[DFT-r2SCAN] tetragonal Bi4Hf3Pd4 (I-42m, tetragonal) (remark: without LO-TO splitting): highest-frequency Γ mode without LO–TO splitting = 182 cm^-1